Calculated properties

With optB88-vdW//rev-vdW-DF2, we obtain for the reaction Ir(EtCp)(cod)* + O* → Ir(cod)* + cyclo[C(CH2CH3)(O)CHCHCHCH]* on Ir(111) precovered with 5.0 O per nm² (1.61 nm² cell, cod: 1,5-cyclooctadiene) (remark: the same calculation in rev-vdW-DF2 missed its lab check on clean surfaces' barriers; only an estimate, as no saddle converged; DFT didn't follow the whole path) a barrier height from the separately adsorbed reactants of 1.95 eV.
With rev-vdW-DF2, we obtain for the reaction Mo(Cp)* + H* → Mo* + CpH* on Mo(111) (remark: this method missed its lab check; only an estimate, as no saddle converged) a barrier height from the separately adsorbed reactants of 2.15 eV.
With r²SCAN+rVV10//rev-vdW-DF2, we obtain for the surface step CH2CHCHCH2* + O* → CH2CHCHCH* + OH* on the (0001) face of ruthenium (remark: the same calculation in rev-vdW-DF2 missed its lab check) a barrier height from the separately adsorbed reactants of 1.56 eV.
Calculations on the reaction Rh(chd)* + O* → Rh(cyclo[CH2CHCHCHCHCH])* + OH* on Rh(111) (chd: 1,3-cyclohexadiene) with RPBE//rev-vdW-DF2 yield a barrier height from the separately adsorbed reactants of 1.21 eV.